First-principles data

| Compound | Symmetry | Functional | Heat of formation [eV atom⁻¹] |
|---|---|---|---|
| InAlGa2O6 | Cm | r2SCAN+rVV10 | -2.35 |